First-principles data

Within DFT-LDA, NaBrCl2 in R-3m is found to have a formation energy of -1.1 eV/atom.

monoclinic Al3InN3Sb in Pm was studied in HSE06 hybrid DFT (remark: doubtful: it includes the strain energy of another functional's geometry), where its formation energy equals -0.5 eV/atom.

Within DFT-LDA, trigonal Al2ScF9 in P-3m1 is found to have a formation energy of -3.9 eV/atom.

Within DFT (PBEsol), monoclinic Ge6S2Se3Te in P2/m is found to have a formation energy of -0.2 eV/atom.

Within r2SCAN+D3(BJ)-ATM, monoclinic Cd4K2Cs2As3P in Cm is found to have a formation energy of -0.5 eV/atom.

Within r2SCAN meta-GGA, monoclinic Y3SrSi4 in Cm is found to have a formation energy of -0.8 eV/atom.

tetragonal SrLi2GeS4 in I-42m was studied in r2SCAN meta-GGA, where its formation energy equals -1.5 eV/atom.

triclinic Hf2Cl4I3Br in P1 was studied in GAM (remark: doubtful: it includes the strain energy of another functional's geometry), where its formation energy equals -1.3 eV/atom.

hexagonal AlMo4GeC2 in P-6m2 was studied in HSE06 hybrid DFT (remark: doubtful: it includes the strain energy of another functional's geometry), where its formation energy equals -0.1 eV/atom.

Within HSE06+D3(BJ), TaHfMoS6 in P3m1 (remark: doubtful: it includes the strain energy of another functional's geometry) is found to have a formation energy of -1.2 eV/atom.

CdIn2GeAs4 in I-42m was studied in HSE06 hybrid DFT, where its formation energy equals -0.3 eV/atom.

CaGa3Al4 in P4/mmm was studied in HSE06 hybrid DFT, where its formation energy equals -0.2 eV/atom.

L12-ordered Cu3Ag was studied in LAK, where its formation energy equals 0.1 eV/atom.

tetragonal RuSc2Mg3 in P4/mmm was studied in AM05, where its formation energy equals -0.3 eV/atom.

cubic SnAuAg in F-43m was studied in r2SCAN+rVV10 (remark: doubtful: it includes the strain energy of another functional's geometry), where its formation energy equals -0.1 eV/atom.

Within DFT (PBEsol), LaCuAs2 in R-3m is found to have a formation energy of -0.6 eV/atom.

monoclinic NiCoMg4O6 in C2/m was studied in r2SCAN meta-GGA, where its formation energy equals -2.4 eV/atom.

Within DFT (PBEsol), monoclinic Mg4Ca2TeS5 in C2/m is found to have a formation energy of -1.6 eV/atom.

Nb2MoZn in P4/mmm was studied in HSE06 hybrid DFT (remark: doubtful: it includes the strain energy of another functional's geometry), where its formation energy equals -0.1 eV/atom.

cubic SnInAu6 in Fm-3m was studied in HSE06 hybrid DFT (remark: doubtful: it includes the strain energy of another functional's geometry), where its formation energy equals -0.1 eV/atom.

orthorhombic HgCu2GeS2Te2 in Fmm2 was studied in WC (remark: doubtful: it includes the strain energy of another functional's geometry), where its formation energy equals -0.2 eV/atom.

Within DFT (PBEsol), tetragonal FePb2O2F2 in I4/mmm is found to have a formation energy of -1.5 eV/atom.

cubic InPtRhMn in F-43m was studied in rSCAN (remark: doubtful: it includes the strain energy of another functional's geometry), where its formation energy equals -0.6 eV/atom.

Within optB88-vdW, tetragonal In2SeI4 in I4/mmm is found to have a formation energy of -0.6 eV/atom.

hexagonal WSnS4 in P-6m2 was studied in DFT-LDA (remark: doubtful: it includes the strain energy of another functional's geometry), where its formation energy equals -0.5 eV/atom.

Within DFT-LDA, orthorhombic AlGaIn2Sb4 in Pmm2 is found to have a formation energy of -0.1 eV/atom.

Hf3PtS7Te in R3m was studied in DFT-LDA (remark: doubtful: it includes the strain energy of another functional's geometry), where its formation energy equals -1.2 eV/atom.

Within r2SCAN+D3(BJ)-ATM+SOC, hexagonal NbZrHf2N4 in P-6m2 is found to have a formation energy of -1.8 eV/atom.

Within HSE06 hybrid DFT, ZrTa2MoB4 in Pmm2 (remark: doubtful: it includes the strain energy of another functional's geometry) is found to have a formation energy of -0.8 eV/atom.

Within DFT (PBEsol), rhombohedral PbGe2Si7 in R3m is found to have a formation energy of 0.1 eV/atom.

hexagonal Ga3Ag2Ca in P6/mmm was studied in optB88-vdW (remark: doubtful: it includes the strain energy of another functional's geometry), where its formation energy equals -0.2 eV/atom.

Within rSCAN, trigonal CdBaO2 in P3121 (remark: doubtful: it includes the strain energy of another functional's geometry) is found to have a formation energy of -2.0 eV/atom.